- Li6NBr3 (Ibca, no. 73), C on the N site (C_N), site 8a at 0 0 0: r²SCAN with HSE06 band edges (1+/0) level relative to the valence band maximum 1.23 eV, (1+/0) level's depth below the conduction band minimum 2.25 eV, (0/1-) level relative to the valence band maximum 2.60 eV, (0/1-) level's depth below the conduction band minimum 0.88 eV